Computed values

Compound & System & Theory & Remark & Dissociation energy ΔE_diss (intact molecule → two hydroxyls) [eV] \\
\hline
extra H₂O molecule, whole or dissociated into two OH groups, in amorphous Ga-Zn oxide (Ga:Zn = 1:2) & averaged over void-adjacent sites & HISS & a learned potential made the glass; not checked against measurements, and a related check on crystals missed & -0.51 \\
one added water molecule (whole or as two hydroxyls) in amorphous Ga-Zn oxide (Ga:Zn = 5:1) & mean over sites beside voids & HISS & a learned potential made the glass; not checked against measurements, and a related check on crystals missed & 0.01 \\